Simulation summary

| Crystal | Symmetry | Case | Functional | Result |
|---|---|---|---|---|
| ordered InAs0.5P0.5 | #115 | (001) biaxial strain, ε = -2.4% | r²SCAN | lowest zone-centre optic mode frequency (negative when imaginary) 57.69 cm⁻¹ |
| MgSc2NbO6 | R32 | - | SevenNet-l3i5 (machine-learned potential) | lowest zone-centre optic mode frequency (negative when imaginary) -220.9 cm⁻¹ |
| CrB-type strontium monosilicide | - | - | GGA-PBEsol | lowest zone-centre optic mode frequency (negative when imaginary) 110.1 cm⁻¹ |
| Pb3HfTi2O9 | Pm | - | MACE-MPA-0 (machine-learned potential) | lowest zone-centre optic mode frequency (negative when imaginary) 36.46 cm⁻¹ |
| GeSiO4 | Cmmm | -2% uniaxial strain along [100] | GGA-PBEsol | lowest zone-centre optic mode frequency (negative when imaginary) 174.7 cm⁻¹; mean high-frequency relative permittivity 3.870 |
| In2GaAl3N6 | #156 | - | GGA-PBE | lowest zone-centre optic mode frequency (negative when imaginary) 57.32 cm⁻¹ |
| AuSi4 | #68 | - | GGA-PBEsol | lowest zone-centre optic mode frequency (negative when imaginary) 21.03 cm⁻¹ |
| In5NP4 | #160 | - | GFN1-xTB (tight binding) | lowest zone-centre optic mode frequency (negative when imaginary) 31.56 cm⁻¹ |
| wurtzite boron nitride | - | ε_biax = +1.5% in the (0001) plane, all other strains zero | non-SCC DFTB (tight binding) | lowest zone-centre optic mode frequency (negative when imaginary) 457.4 cm⁻¹ |
| Hf2NbTa2C5 | #44 | - | PET-OMAD-S (machine-learned potential) | lowest zone-centre optic mode frequency (negative when imaginary) 103.2 cm⁻¹ |
| NiCu2Al3 | #164 | - | MACE-MPA-0 (machine-learned potential) | lowest zone-centre optic mode frequency (negative when imaginary) 101.6 cm⁻¹ |
| hexagonal close-packed aluminum | - | +4.5% [1-100]/[11-20] shear strain | PET-OMAD-S (machine-learned potential) | lowest zone-centre optic mode frequency (negative when imaginary) 146.5 cm⁻¹ |
| ordered In0.5Al0.5Sb | #156 | +3.6% [11-20]/[0001] shear strain | PET-OMat-S (machine-learned potential) | lowest zone-centre optic mode frequency (negative when imaginary) 35.20 cm⁻¹ |
| Cs2GeBrI5 | #107 | - | LDA | lowest zone-centre optic mode frequency (negative when imaginary) 16.87 cm⁻¹ |
| indium monotelluride | - | 2D slab | PET-OMAD-S (machine-learned potential) | lowest zone-centre optic mode frequency (negative when imaginary) 30.02 cm⁻¹ |
| MoReS4 | - | 2D slab | PET-OMAD-S (machine-learned potential) | lowest zone-centre optic mode frequency (negative when imaginary) 101.7 cm⁻¹ |